Computed values

Calculations on fluorite-type SrCl2 (Fm-3m) with r2SCAN+D3(BJ) yield a m_h* (harmonic average over directions) of 1.055 m0.